Calculated properties

Substitutional Cd on the In site (CdIn) in bixbyite indium sesquioxide (Ia-3) (charge -1, on the In site with 6 O at 2.13 to 2.23 Å, atom: O with 3 In at 2.11 to 2.17 Å and 1 Cd at 2.35 Å, 2.3 Å from the defect) was studied in PBEsol ΔSCF on r2SCAN geometries (remark: such values missed their lab check), where its core-level O 1s binding-energy shift (relative to the perfect crystal) equals -0.62 eV. Tricarbonyl(1,3-cyclohexadiene)ruthenium adsorbed on amorphous HfO$_2$ with 6.7 OH/nm² (1.19 nm² of surface per supercell) was studied in r2SCAN+rVV10 (remark: one patch of a glass that a learned potential made), where its shortest distance from the molecule's O to the surface's H equals 2.17 Å and its net Bader charge of the adsorbed molecule equals -0.03 e. regular O atom near the a-SiO$_2$/a-InGaZnO$_4$ interface (0.8 Å into the amorphous InGaZnO4 from interface 1, total charge +1, reaction: O-H → H on another O, sought towards the channel's middle) was studied in HSE06 (remark: one path at one site in one model; may include a change elsewhere in the stack; not checked against measurements), where its forward barrier equals 1.17 eV, its reverse barrier equals 0.51 eV and its reaction energy (final less initial state) equals 0.65 eV. H2 adsorbed on Al-terminated RuAl(100) precovered with 7.4 Al per nm² (1.07 nm² cell) was studied in RPBE//rev-vdW-DF2 (remark: the same calculation in rev-vdW-DF2 missed its lab check on clean surfaces; a stray imaginary mode, so a lower structure may lie near), where its adsorption energy (negative if bound) equals 0.02 eV and its change in adsorption energy from the clean surface (positive if weaker) equals 0.01 eV. Within r2SCAN+rVV10, the reaction Hf(NEtMe)4 → Hf(NEtMe)3* + NEtMe* (dissociative adsorption) on clean α-Al$_2$O$_3$(0001) surface (slab model with a 1.37 nm² lateral cell) is found to have a length of the new Hf-O bond in the product of 2.23 Å and a length of the new N-Al bond in the product of 1.82 Å. Within HISS, Fe at an interstitial site (Fe$_{i}$) in 4H-carborundum (M$_{tot}$ = 2 μ_B at q = 0, M$_{tot}$ = 1 μ_B at q = -1) (remark: this method missed its lab check) is found to have a transition level above valence band (0/-1) of 3.15 eV and a transition level below conduction band (0/-1) of 0.53 eV. Within PBEsol, perovskite BaTiO3 with 3 Hf for Ti in 8 formula units (one quasi-random cell, stress-free, space group Cm, pseudocubic axes a ≤ b ≤ c) (remark: not checked against measurements; includes local shifts around the defects) is found to have a mean polar displacement of Ti along a of 0.052 Å, a mean polar displacement of Ti along b of 0.123 Å and a mean polar displacement of Ti along c of 0.123 Å. Within r²SCAN, a Si dangling bond (backed by three Si, a model of the Pb1 centre) with added NH2 near the interface of SiO$_2$/Si(001) interface (depth in Si = 0.7 Å, relative to interface 2) (remark: one site in one model; the site was built around H, so may be tight; a lower structure may be missing; not checked against measurements) is found to have a binding energy (positive if bound) relative to a free NH2 radical (charge 0 before and after) of 3.72 eV, a binding energy (positive if bound) relative to a free NH2 radical (Fermi level at the VBM of Si) of 3.72 eV, a binding energy (positive if bound) relative to a free NH2 radical (Fermi level at mid-gap of Si) of 3.72 eV and a binding energy (positive if bound) relative to a free NH2 radical (Fermi level at the CBM of Si) of 3.65 eV. Within rev-vdW-DF2//r2SCAN+rVV10, the reaction [C5H6O2]H* + MoO2Cl2 → [C5H6O2]MoOCl2(OH)* at a full inhibitor layer of acetylacetone (enol) (bound by Hacac → C5H7O2* + ½ H2; 2.4 per nm²) on clean Pt(111) (1.67 nm² of surface per supercell) (remark: not checked against measurements) is found to have a transition-state energy (relative to the separated reactants) of 0.09 eV, an activation barrier (from the adsorbed state) of 0.70 eV and a reaction energy (from the separated reactants to the adsorbed products) of -0.68 eV. The Cd impurity on the (100) surface of nickel (Ni) (Fm-3m) (unreconstructed vicinal (9 -1 1) surface, steps along [011], terrace width 11.0 Å, one Cd atom per 7.3 Å of step length) was studied in r2SCAN+rVV10 on rescaled PBEsol geometries (remark: not checked against measurements), where its binding energy to the step (from its best terrace site to its best step site, positive if it gathers at steps) equals 0.09 eV, its change in the step energy per length (on moving the Cd from the terrace to the step) equals -12 meV/Å, its log10 of the ratio of its best step site's occupancy to its best terrace site's (dilute Boltzmann estimate at 25 °C) equals 1.5, its log10 of the ratio of its best step site's occupancy to its best terrace site's (dilute Boltzmann estimate at 200 °C) equals 0.9 and its log10 of the ratio of its best step site's occupancy to its best terrace site's (dilute Boltzmann estimate at 400 °C) equals 0.6. thermal ALD of Rh on Rh(111) using (EtCp)Rh(CO)2 followed by N$_2$O (doses: 10 Pa for 2 s then 100 Pa for 10 s, with 5 s purges) was studied in a mean-field microkinetic model on r2SCAN+rVV10//rev-vdW-DF2 (worse than guessing on published processes) (remark: this model missed its lab check; the model has no sink for the precursor's carbon, so any that stays limits growth; no sign that the precursor is stable; the slab's lower magnetic state isn't used), where its highest temperature of the ALD window (scanned from 50 to 400 °C) equals 400 °C. Within r2SCAN-D4//ωB97X-D3(BJ), gaseous RuCl(CO) (name: carbonylchlororuthenium) (remark: a ground state's spin is unsure) is found to have an electronic energy of the doublet relative to the quartet of 0.16 eV. The reaction B-C + HF → B-F + H-C of one molecule with one B-C bond in SiBCN (amorphous, 8 at% H, model formula Si$_{28}$B$_{24}$N$_{54}$C$_8$H$_{10}$) (single typical site: bond length 1.61 Å, B under attack with 2 N and 1 C neighbors, departing C with 1 B and 3 Si neighbors at 102°, 110° and 132° to the bond) was studied in r2SCAN+rVV10 (remark: this method missed its lab check on reaction energies; the glass is a bond-switching model; this glass's gap and easiest reactions may be those of defects), where its free energy of reaction (each gas at 1 bar, 25 °C) equals -0.58 eV, its free energy of reaction (each gas at 1 bar, 400 °C) equals -0.01 eV and its free energy of reaction (each gas at 1 bar, 900 °C) equals 0.73 eV. the reaction Ru(cymene)(chd)* → Ru(cyclo[C(CH(CH3)2)CHCHC(CH2)CHCH])(chd)* + H* on Ru(0001) precovered with 10.1 H per nm² (1.59 nm² cell, chd: 1,3-cyclohexadiene, cymene: p-cymene) was studied in harmonic transition-state theory on optB88-vdW//rev-vdW-DF2 (remark: the same calculation in rev-vdW-DF2 missed its lab check on clean surfaces' barriers; the search may have missed a lower arrangement of the layer; any barrier to entering the layer is left out; may be too fast, as any rise to the separated fragments isn't counted), where its log10 of the reaction probability per collision from the gas (300 °C, if the layer doesn't block it) equals 0.0. the asymmetric 70° grain boundary (1 -1 0)/(5 -1 -12) in C11b WSi2 was studied in r²SCAN (remark: not checked against measurements), where its grain boundary energy equals 1.82 J/m². Within PBEsol, tetragonal (P42/nmc) HfO2 with La on 6.25% of the cation sites and compensating vacancies on 1.56% of the O sites (clamped to the polar phase's (001) plane at -2% biaxial strain, in its own lowest orientation, one quasi-random Hf30La2O63 cell) (remark: not checked against measurements; the tetragonal cell is distorted, and is tetragonal only on average) is found to have a shortest edge of the pseudocubic cell of 4.943 Å, a middle edge of the pseudocubic cell of 5.154 Å and a longest edge of the pseudocubic cell of 5.223 Å. Within HSE06 on r2SCAN geometries, an O atom (neighbours Ga at 1.85 Å (which has 4 O), Ga at 1.95 Å (5 O), Zn at 2.10 Å (4 O), In at 2.24 Å (5 O); 2.92 Å from the defect) at an O vacancy (charge +2; the missing O was bonded to 2 In and 1 Ga; nearest metals In at 2.6 Å, In at 2.6 Å, Zn at 2.8 Å, In at 2.9 Å and Ga at 3.1 Å) in a-InGaZnO$_4$ cooled at a rate of 270 × 10¹² K/s (remark: such values missed their lab check; a learned potential made the glass) is found to have a quadrupole coupling C_Q of ¹⁷O of 2.92 MHz and a field-gradient asymmetry η of 0.34. Substitutional F on the O site (FO) in low quartz (silicon dioxide) (charge +1, atom: Si with 3 O at 1.57 to 1.58 Å and 1 F at 1.77 Å, 1.8 Å from the defect) was studied in r2SCAN ΔSCF (remark: such values missed their lab check; the frozen core may make Si's shifts 10 to 20% too large), where its core-level Si 2p binding-energy shift (relative to the perfect crystal) equals 2.21 eV, its initial-state part of the Si 2p shift (relative to the perfect crystal) equals 2.17 eV and its final-state (screening) part of the Si 2p shift (relative to the perfect crystal) equals 0.04 eV. The band of the bend of SiH bonded to three Si (2 modes per cell) at the reacting site before the step SiH2Cl* → SiH* + HCl(g) (at two bonded surface atoms (Ge-SiH2Cl and Ge-H)) on otherwise hydrogen-covered silicon (110) face (computational cell 1.3 nm² in area) was studied in PBEsol (remark: not checked against measurements; rough, from few k-points), where its infrared intensity (per cell, summed over both in-plane directions) equals 650 km/mol. Within optB88-vdW//rev-vdW-DF2, the decomposition of chemisorbed or physisorbed AlHF$_2$ to surface-bound AlF$_2$ and H on Al/Ir-terminated IrAl(110) (remark: the same calculation in rev-vdW-DF2 missed its lab check) is found to have an energy of the transition state relative to the gas-phase reactant of -2.76 eV. Within ωB97X-D3(BJ), gaseous IrOI2 (name: diiodooxoiridium) is found to have a harmonic wavenumber (mode 1 of 6 in ascending order) of 58 cm-1, a harmonic wavenumber (mode 2 of 6 in ascending order) of 98 cm-1, a harmonic wavenumber (mode 3 of 6 in ascending order) of 179 cm-1, a harmonic wavenumber (mode 4 of 6 in ascending order) of 218 cm-1, a harmonic wavenumber (mode 5 of 6 in ascending order) of 269 cm-1 and a harmonic wavenumber (mode 6 of 6 in ascending order) of 1063 cm-1. Within r2SCAN+rVV10, wurtzite Zn$_{0.67}$Mg$_{0.33}$O doped with 4.17% Ca on the cation sites (zero pressure, one Zn$_{30}$Mg$_{16}$Ca$_2$O$_{48}$ SQS) is found to have a mean Born effective charge of O (perpendicular to c) of -1.98 e and a mean Born effective charge of O (along c) of -2.03 e. Within ωB97M-V/SMD//B3LYP-D4, the aqueous cleavage of the Si-Sn bond of SiH3-SnH3 (a cluster model of SiGeSn) by F⁻ (3 further explicit waters, etchant at 1 mol/L, associative path) (remark: this method missed its lab check; the change with temperature is unreliable) is found to have a Gibbs energy barrier at 80 °C (largest rise from the reactants or any minimum reached first) of 71.5 kJ/mol and a log10 of the Eyring rate per bond in s⁻¹ (80 °C, 1 mol/L of etchant) of 2.3. a free-standing (001) film of 6 cation layers cut from polar orthorhombic (Pca21) ZrO2 (polar axis c, with 1 × (Cl⁻ added on the positive face and H⁺ added on the negative face) per 27 Å² cell) was studied in LDA on r2SCAN+rVV10 geometries (remark: not checked against measurements), where its surface energy (mean of both faces, relative to the crystal and free HCl at 0 K) equals 1.16 J/m², its energy relative to the bulk monoclinic (P21/c) phase and free HCl at 0 K equals 362.4 meV per cation and its energy of the crystal that it was cut from relative to the bulk monoclinic (P21/c) phase equals 40.1 meV per cation. Within HSE06, substitutional Fe on the Ga site (FeGa) in wurtzite gallium(III) nitride (P6$_3$mc) (charge 0, spin 5/2, about C3v symmetry, nucleus: Ga with 4 N at 1.94 to 1.95 Å, 3.18 Å from the atom with the most spin, mean of 3 alike) (remark: the isotropic part lacks core polarization) is found to have a principal ⁶⁹Ga hyperfine value (smallest in size) of 4.86 MHz, a principal ⁶⁹Ga hyperfine value (middle in size) of 5.60 MHz and a principal ⁶⁹Ga hyperfine value (largest in size) of 8.16 MHz. The reaction Si-N + HF → Si-F + H-N of one molecule with one Si-N bond in amorphous SiOCN with 11% H (modelled as Si40O40N18C10H14) (at one 1.75 Å bond picked for a low product, with the attacked Si bonded to 2 O and 2 N, and the leaving N to 3 Si at angles of 125° and 126° to the bond) was studied in r2SCAN+rVV10 (remark: barely checked against measurements; the glass is a bond-switching model; probably about 0.2 eV too low, to judge by coupled cluster on molecules), where its transition-state energy (relative to the free gas and the empty glass) equals 0.44 eV and its activation barrier (from the molecule's lowest state beside the bond) equals 0.92 eV. Within RPBE on r2SCAN+rVV10 geometries, single Cr atom on a pristine 2D InSe sheet, one monolayer thick and freestanding (remark: the same calculation in r2SCAN+rVV10 missed its lab check; the top is a crossing of two electronic states) is found to have an energy relative to the free atom (at the transition state for passing through) of -0.30 eV. An O atom (neighbours Ga at 1.95 Å (which has 5 O), In at 2.12 Å (6 O), In at 2.18 Å (6 O), In at 2.18 Å (6 O)) in amorphous In-Ga-Zn oxide (In:Ga:Zn = 3:1:1) (defect-free, quenched sample 3, 1 eV broadening, energy scale calibrated to ZnO's measured peak) was studied in LAK with a full core hole on r2SCAN geometries (remark: not checked against measurements; a learned potential made the glass), where its peak cross-section of the O K-edge absorption (1st of 2 peaks) equals 1.22 Mb and its peak cross-section of the O K-edge absorption (2nd of 2 peaks) equals 0.95 Mb. Within r2SCAN+rVV10, polar orthorhombic (Pca21) HfO2 with Ce on 6.25% of the cation sites (clamped to the polar phase's (001) plane at -2% biaxial strain, in its own lowest orientation, one quasi-random Hf30Ce2O64 cell) is found to have a volume per cation site of 33.54 Å³ and a mean in-plane stress (positive if tensile) of -0.9 GPa. The reaction O-H* + Si(nPr)(OMe)3 → O-Si(nPr)(OMe)2* + MeOH (Si(nPr)(OMe)3 = trimethoxy(propyl)silane) on Cu$_2$O(100) slab with 5.6 bridge-bonded OH per nm² (native Cu oxide model) (1.43 nm² of surface per supercell) was studied in r2SCAN+rVV10, where its length of the new Si-O bond in the product equals 1.62 Å. Within LAK on r2SCAN geometries, an O atom (neighbours Ga at 1.86 Å (which has 4 O), Ga at 1.93 Å (5 O), In at 2.20 Å (4 O); 3.37 Å from the defect) at an O vacancy (charge +1; the missing O was bonded to 2 In and 1 Ga; nearest metals In at 2.0 Å, In at 2.1 Å, Ga at 2.8 Å, Zn at 3.7 Å and Ga at 3.8 Å) in amorphous InGaZnO_x (In/Ga/Zn molar ratio 2/1/1) (remark: not checked against measurements; a learned potential made the glass; this form is never the stable one in HSE06) is found to have an isotropic ¹⁷O hyperfine coupling of -42.7 MHz, a principal ¹⁷O hyperfine value (smallest in size) of -33.2 MHz, a principal ¹⁷O hyperfine value (middle in size) of -33.5 MHz and a principal ¹⁷O hyperfine value (largest in size) of -61.3 MHz. Within optB86b-vdW on r2SCAN geometries, substitutional W on the Co site (WCo) in cobalt disilicide (CoSi$_2$) (Fm-3m) (remark: not checked against measurements) is found to have a solution energy (against bulk W and bulk Co) of 3.30 eV.